[LAK on r2SCAN geometries] InGaZnO4 quenched into the amorphous state at 270 K ps⁻¹, In atom (neighbours O at 2.05, 2.06, 2.10, 2.21 and 2.22 Å; nearest metal Ga at 3.30 Å; 6.01 Å from the defect) at an O vacancy holding one H (charge 0; as H on metal; the missing O was bonded to 2 In and 1 Ga; nearest metals In at 2.0 Å, In at 2.1 Å, Ga at 2.2 Å, Ga at 3.4 Å and In at 3.5 Å) (remark: not checked against measurements; a learned potential made the glass; the structure isn't a minimum in HSE06; the isotropic part lacks core polarization; this form is never the stable one in HSE06): Fermi contact term for ¹¹⁵In = 23.8 MHz, smallest-magnitude principal value of the ¹¹⁵In hyperfine tensor = 20.6 MHz, principal value of A(¹¹⁵In) with the second-largest magnitude = 21.4 MHz, principal value of A(¹¹⁵In) with the largest magnitude = 29.5 MHz